HSE with exact exchange tuned to Koopmans' condition for each design run on a hole in corundum Ga2O3 at strains of +0.7% and 0% finished: energy lowering from the delocalized to the self-trapped state = 0.698 eV, polaron hopping barrier = 0.111 eV, optical depth of the localised level = 2.28 eV, remaining energy (after removal of the hole) = 0.000 eV
DFT-PBEsol run on Mg₂Hf₂Pd [I4/mmm, tetragonal] finished: cell volume per atom = 19.9 A^3/atom
DFT-r2SCAN run on monoclinic ScOF [P2₁/c, monoclinic] finished: ρ_calc = 3.88 g/cm3, energy relative to the most stable decomposition products = -28 meV atom⁻¹, atomization energy per atom = 6.64 eV atom⁻¹
r2SCAN+rVV10 run on Al2GeSiSe6 [P1] finished: calculated band gap Eg = 1.99 eV
r2SCAN+rVV10 run on PtIrCl7F [C2] finished: ΔEf = -0.75 eV atom⁻¹
optB86b-vdW run on La₂PdO₂Se₂ [Immm, orthorhombic] finished: cell volume per atom = 20.4 A^3/atom
DFT-r2SCAN run on ScGa₂AlO₆ [R3, rhombohedral] finished: net magnetization = 0.00 Bohr magnetons per atom
DFT-r2SCAN run on La₃CuGeSe₇ [P6₃, hexagonal] finished: net magnetization = 0.00 Bohr magnetons per atom
DFT-r2SCAN run on ordered Cs₀.₅Na₀.₅Pd₂P₂ [Pmc2₁, orthorhombic] finished: net magnetization = 0.00 Bohr magnetons per atom
r2SCAN+rVV10 run on LaSiI [P-3m1] finished: cell volume per atom = 30.5 A^3/atom
DFT-r2SCAN run on Zr₂Ti₅N₈ [C2/m, monoclinic] finished: atomization energy per atom = 6.70 eV atom⁻¹, N(EF) = 0.25 per eV per atom
r2SCAN+rVV10 run on LaZrSn [I4/mmm] finished: ΔEf = -0.69 eV atom⁻¹
r2SCAN+rVV10 run on BaHg2CdS4 [I222] finished: energy relative to the most stable decomposition products = 8 meV atom⁻¹
DFT-HSE06 run on Na₃ScBr₆ [P2₁/c, monoclinic] finished: calculated band gap Eg = 4.65 eV
DFT-PBE run on Ni₂Be [I4/mmm, tetragonal], (110) slab, without spin polarization finished: specific surface energy = 2.38 J/m²
DFT-r2SCAN run on La₂ON [P4/mmm, tetragonal] finished: ρ_calc = 7.18 g/cm3, energy relative to the most stable decomposition products = -54 meV atom⁻¹, atomization energy per atom = 6.22 eV atom⁻¹, N(EF) = 0.29 per eV per atom
DFT-r2SCAN run on NbCoAs [Pnma] finished: cell volume per atom = 13.9 A^3/atom
DFT-HSE06 run on BaCa2Te3 [I4/mmm] finished: calculated minimum direct energy gap = 2.32 eV
r2SCAN+rVV10 run on LaScS₃ [Pnma, orthorhombic] finished: calculated band gap Eg = 2.04 eV
r2SCAN+rVV10 run on alpha-CsCl finished: net magnetization = 0.00 Bohr magnetons per atom
r2SCAN+rVV10 run on Ca₂BiI [I4₁/amd, tetragonal] finished: cell volume per atom = 34.4 A^3/atom
VASP (PBEsol with hybrid band edges) run on GaAs grown at 1000 °C (anion share 0.7) with Mg at a doping level of 10^18.4 cm⁻³ (remark: in holes, at the solubility limit) finished: log₁₀ of the upper limit on doping in cm⁻³ = 19.25
DFT-HSE06 run on Ba₄O₃Cl₂ [P3̄m1, trigonal] finished: calculated band gap Eg = 2.68 eV
Our DFT code (PBEsol) run on HfO2: monoclinic HfO2 with 1 C and 2 N added, and 2 O removed, structure b21599 finished: energy referenced to the starting point = -0.99 eV
DFT-PBE run on CsCl-type LuPd [Pm3̄m, cubic], (111) slab finished: specific surface energy = 1.25 J/m²
r2SCAN+rVV10 run on D022 TaAl₃, (101) slab finished: specific surface energy = 2.24 J/m²
Our DFT code (PBEsol) run on Si: the Si(001) surface with 3 O and 2 Si added, structure 69e441 finished: energy referenced to the starting point = -0.27 eV
DFT-r2SCAN run on LiMgPd [Pbam] finished: ΔEf = -0.48 eV atom⁻¹
DFT-r2SCAN run on thiospinel CuRh₂S₄ finished: ρ_calc = 5.61 g/cm3, energy relative to the most stable decomposition products = -46 meV atom⁻¹, atomization energy per atom = 4.38 eV atom⁻¹, N(EF) = 0.75 per eV per atom [measured: density = 5.48 g/cm³ (cuprorhodisite)]
DFT-r2SCAN run on CdHfO₃ [R3c, rhombohedral] finished: ρ_calc = 8.82 g/cm3, energy relative to the most stable decomposition products = 19 meV atom⁻¹, atomization energy per atom = 5.96 eV atom⁻¹
DFT-r2SCAN run on half-Heusler FeTiTe finished: ρ_calc = 7.70 g/cm3, energy relative to the most stable decomposition products = 150 meV atom⁻¹, atomization energy per atom = 4.28 eV atom⁻¹
r2SCAN+rVV10 run on CuFeS₂ [I4̄2d, tetragonal], (103) slab (remark: may be polar) finished: specific surface energy = 0.96 J/m²